crystal  symmetry  system  theory  remark  result
Mg3HfTi2N6  C2/m  -  r²SCAN-L  doubtful  electron effective mass 0.46 electron masses
D022 vanadium trialuminide  -  aluminum-site manganese (site 1 of 2), 6.67% Mn  PBEsol+DMFT  -  largest lasting moment of a d shell in the paramagnet 3.309 μB; largest instantaneous moment of a d shell 3.495 μB
BaSrO2  P-6m2  (11-20) facet, 3.6 Å film  MACE-MPA-0 (machine-learned potential)  -  surface energy 0.4 J/m²
Ti2MnSe4S2  C2/m  -  HSE  -  magnetic moment 0.3 μB per atom